CsCrO2 (Fd-3m) / HLE17 / theoretical band gap 0.00 eV
Zn2VSe4 (I-4), -1.2% biaxial strain in the (001) plane / r²SCAN / theoretical band gap 0.00 eV
C4H12Br6O4Ta2 (P-1, triclinic), -4.5% (001) biaxial strain / optB86b-vdW / theoretical band gap 2.51 eV
ZrCoGe (Pnma, orthorhombic), [010] axis strained uniaxially by +1% / r²SCAN / theoretical band gap 0.00 eV
ZrNbSe2Te2 (P3m1, trigonal) / PBEsol+DMFT / theoretical band gap 0.00 eV
Zr3AlN (Cmcm), +3% uniaxial strain along [001] / HSEsol / theoretical band gap 0.00 eV
V7Rh (Im-3m, cubic) / HSE06 / theoretical band gap 0.00 eV
Be3Hg3SeTe5 (P3m1, trigonal), [0001] axis strained uniaxially by -1% / PBEsol / theoretical band gap 0.00 eV
Co2Pt (P-3m1, trigonal), biaxially strained by +2% in the (0001) plane, cell otherwise fixed / r²SCAN-L / theoretical band gap 0.00 eV
Mg2LaTaO6 (R-3, rhombohedral), [11-20] axis strained uniaxially by +2% / r²SCAN / theoretical band gap 4.69 eV
TiTa2NiSi4 (Pmm2, orthorhombic), under 1.5 GPa / HSE06 / theoretical band gap 0.00 eV
bronze-phase TiO2 / HSE06 / theoretical band gap 4.43 eV; vs measured: band gap = 3.0 eV (TiO2 (B), n-type)
MgC2 (P4_2/mnm, tetragonal), biaxially strained by +1.5% in the (110) plane, cell otherwise fixed / r²SCAN / theoretical band gap 2.98 eV
Cu2InBSe4 (C2) / r²SCAN / theoretical band gap 0.97 eV
Ca8Mg6AlCd (Cmmm, orthorhombic) / PBEsol / theoretical band gap 0.00 eV
As2SeS2O2 (C2/c) / CAM-B3LYP / theoretical band gap 4.45 eV
YSi2 (Fm-3m, cubic) / HSE06 / theoretical band gap 0.00 eV; vs measured: YSi2 (phase not stated): band gap = 0 eV (metallic, no gap)
MnNbZn4 (F-43m, cubic) / HSE06 / theoretical band gap 0.00 eV
Hf6SnBi2 (P-62c) / HSE06 / theoretical band gap 0.00 eV
Ga5N3As2 (C2, monoclinic) / HSE06 / theoretical band gap 1.50 eV
Ag3TeS3F (R3m) / PBEsol+D3 / theoretical band gap 0.84 eV
ordered La4ScSbSe0.5S1.5 (C2/m, monoclinic), using the La8Al2Sb2SeS3 cell parameters / HISS / theoretical band gap 0.00 eV
ordered CdSe0.5Te0.5 (P3m1, trigonal) / rSCAN / theoretical band gap 0.61 eV
Sr2CdH6 (I4/mmm, tetragonal) / HSE06 / theoretical band gap 1.54 eV
Nb2RuAl3 (P6_3/mmc, hexagonal) / HISS / theoretical band gap 0.00 eV
Ti3Mo5 (P4/mmm), +1.2% biaxial strain in the (110) plane / HSE06 / theoretical band gap 0.00 eV
Fe5CoPd3Pt (Pmm2, orthorhombic) / r²SCAN / theoretical band gap 0.00 eV
Ge2ZrSnO6 (P4/mmm, tetragonal) / GW (G0W0@HSE06) / theoretical band gap 2.15 eV
Cd4SnSe5 (I-4, tetragonal), using the Cd4ZnSe5 cell parameters / r²SCANh / theoretical band gap 1.89 eV
Zr6SiGe5 (C2, monoclinic) / r²SCAN / theoretical band gap 0.00 eV
ScTi2In3 (Cmmm, orthorhombic) / MGGAC / theoretical band gap 0.00 eV
Ba4Zr3Se10 (I4/mmm, tetragonal) / HISS+SOC / theoretical band gap 0.91 eV